Simulation summary

trigonal Hf3S4Se2 [#164] by PBE+D3(BJ) (remark: doubtful: the gap is so narrow that the bands may be crossed or inverted) => calculated bandgap energy 0.08 eV
tetragonal PbTiO3 [P4mm] by GW (G0W0@PBE) => calculated bandgap energy 3.79 eV
trigonal ZrSnS2Se2 [#156] by PET-OMat-S+D3(BJ) (machine-learned potential) => heat of formation -0.97 eV per atom
monoclinic RbAlPBr [#9], biaxial ε∥ = +0.5%, (100) plane by PBE+D3(BJ) => cell volume per atom 31.1 Å3/atom
tetragonal ordered Sn0.5Si0.5O2 [#82], biaxial ε∥ = -0.5%, (110) plane by DFT (PBEsol) => calculated lowest direct bandgap 3.511 eV
tetragonal ordered In0.5Ga0.5Bi [#123] by SevenNet-0 (machine-learned potential) => c11 38.82 GPa, c12 38.82 GPa, c13 38.56 GPa, c33 45.89 GPa, c44 -7.47 GPa
trigonal ordered AlSe0.5S0.5 [#156], biaxial ε∥ = +4.5%, (0001) plane by r2SCAN+D3(BJ) => strain perpendicular to the (0001) plane -2.640 %
hexagonal CoAl [#187] by DFT (PBEsol) => heat of formation -0.31 eV per atom; vs experiment: CoAl (Pm-3m): formation enthalpy = -113 kJ/mol
L12 PdNi3 [Pm-3m] by PET-OMat-S (machine-learned potential) => bulk modulus B 188 GPa
LaH2F [P6/mmm], -3% uniaxial strain along [11-20] by WC => calculated bandgap energy 2.11 eV
Pb2SnS2Se [Imm2], +1.5% biaxial strain in the (001) plane by MACE-MPA-0 (machine-learned potential) => ΔE vs. the undeformed cell 3.017 meV/atom, average in-plane stress (tensile positive) 1.151 GPa
NaAu3S2 [Fd-3m] by PW91 (remark: doubtful: it includes the strain energy of another functional's geometry) => heat of formation -0.18 eV per atom
TaWN2 [Amm2] by MACE-MPA-0 (machine-learned potential) => cell volume per atom 10.3 Å3/atom
cubic W3Pd8Ni12Si6 [#225] by DFT (PBE) => highest spin magnetic moment among all atomic sites 0.000 μ_B
hexagonal V2SiN2S2 [#187], -2.4% biaxial strain in (0001), no Poisson relaxation by MACE-MPA-0 (machine-learned potential) => min. optical phonon freq. at Γ (imag. as negative) 54.04 cm⁻¹
HfZrS2Se2, sheet by DFT (PBEsol) => conduction band minimum below the vacuum level 5.23 eV